Calculated properties

[DFT-PBEsol] NbN on nitride planes Al·Al·Al·Al·Ga·Al·Al·Ga·Al·Al on GaN at −2.4% strain, In in channel plane 2 (remark: planes in order from the GaN): sheet carrier density = 16.6 10¹²/cm², mean energy barrier height = 1.57 eV, min. buckling of a nitride atomic layer = 0.60 Å, depth of the channel electron gas = 3.63 Å, energy splitting between quantized subbands = 1.06 eV